Computed values

When a surface Ti atom (bonded to 3 N and 3 F; 1.3 Å below the surface's top heavy atom; one of 12 alike) of TiN(111), with a full layer of F in the places of the next N is calculated with RPBE ΔSCF on r²SCAN+rVV10 geometries (remark: its lab check passed, but had no case like this; an idealized termination), the core-level Ti 2p3/2 binding-energy shift (relative to the substrate's own line) is -0.18 eV.